{"formula": "Ba2ZnMoO6", "sg": "Fm-3m", "xc": "LAK", "remark": "doubtful", "orientationally averaged effective hole mass (harmonic average) [m_0]": 0.896}
{"formula": "Ti2Ni2SiGe", "sg": "P21/m", "case": "at 8 GPa", "xc": "DFT (r2SCAN)", "a-axis lattice constant [Å]": 6.086, "unit cell dimension b [Å]": 3.627, "c lattice constant [Å]": 6.955, "crystal density [g/cm3]": 6.789, "nearest-neighbor distance averaged over all atoms [Å]": 2.373, "distance from nickel to the closest atom in its first coordination shell [Å]": 2.257}
{"formula": "NiCu3Al8", "sg": "C222", "case": "12 GPa", "xc": "hybrid DFT (HSE06)", "average DOS within approximately ±0.4 eV of the Fermi level [states/eV per atom]": 0.275}
{"formula": "Co2Ga2Ge", "sg": "P-3m1", "case": "+1% (0001) biaxial strain", "xc": "N12", "theoretical energy gap [eV]": 0.0}
{"formula": "ordered Hf0.75Ti0.25O2", "sg": "I-42m", "xc": "DFT-PBEsol", "ΔH_f [eV per atom]": -3.4}
{"formula": "HfGeO4", "sg": "P-4m2", "xc": "DFT (r2SCAN)", "crystal density [g/cm3]": 8.329, "nearest-neighbor distance averaged over all atoms [Å]": 1.931, "a-axis lattice constant [Å]": 3.414, "c lattice constant [Å]": 5.390, "mean bond length between the Ge site and its 4 nearest neighbours [Å]": 1.902}
{"formula": "SiGe3N4O2", "sg": "P1", "xc": "B1WC", "theoretical smallest direct gap [eV]": 4.860}
{"formula": "Ga7N3As4", "sg": "R3m", "case": "8 GPa", "xc": "DFT-PBEsol", "average volume per atom [Å³ per atom]": 16}